DFT results

a mean-field microkinetic model on RPBE//rev-vdW-DF2 (worse than guessing on published processes) run on thermal ALD of RuAl on Al-terminated RuAl(100) from Ru(acac)3, then Al(CH3)2Cl, then H2, doses: 10 Pa for 2 s then 100 Pa for 10 s then 100 Pa for 10 s, with 5 s purges, acac: acetylacetonate (remark: this model missed its lab check; the model has no sink for the precursor's carbon, so any that stays limits growth; saturation is unsure, as dense layers rebuild the surface; no growth of RuAl, with solid C favoured; that may be false, as this functional puts deposition too far uphill) finished: net Al growth per cycle (100 °C) = 0.00 atoms/nm², net Ru growth per cycle (100 °C) = 0.00 atoms/nm²
a mean-field microkinetic model on optB88-vdW//rev-vdW-DF2 (worse than guessing on published processes) run on thermal ALD of NiAl on Al/Ni-terminated NiAl(110) from Ni(CH2CHCH2)Cp, then AlH3(N(CH3)3), doses: 10 Pa for 2 s then 100 Pa for 10 s, with 5 s purges (remark: this model missed its lab check; the model has no sink for the precursor's carbon, so any that stays limits growth; the cycles deposit an excess of the co-reactant's metal, off the film's composition; the co-reactant alone keeps depositing its own metal) finished: net Al growth per cycle (300 °C) = 1.2e+07 atoms/nm², net Ni growth per cycle (300 °C) = 0.33 atoms/nm², net Al growth per cycle (400 °C) = 1.1e+07 atoms/nm², net Ni growth per cycle (400 °C) = 0.47 atoms/nm²
a mean-field microkinetic model on RPBE//rev-vdW-DF2 (worse than guessing on published processes) run on thermal ALD of CoAl on Al/Co-terminated CoAl(110) from Co(iPr-amd)2, then Al(N(CH3)2)3, then H2, doses: 10 Pa for 2 s then 100 Pa for 10 s then 100 Pa for 10 s, with 5 s purges, iPr-amd: N,N'-diisopropylacetamidinate (remark: this model missed its lab check; the precursor already loosens a ligand as it lands; the model has no sink for the precursor's carbon, so any that stays limits growth; the precursor may be bound too weakly, as this method favours another spin; no growth of CoAl, with solid AlN favoured; that may be false, as this functional puts deposition too far uphill) finished: net Al growth per cycle (100 °C) = 0.00 atoms/nm², net Co growth per cycle (100 °C) = 0.00 atoms/nm², net Al growth per cycle (200 °C) = 0.00 atoms/nm², net Co growth per cycle (200 °C) = 0.00 atoms/nm², net Al growth per cycle (300 °C) = 0.00 atoms/nm², net Co growth per cycle (300 °C) = 0.00 atoms/nm²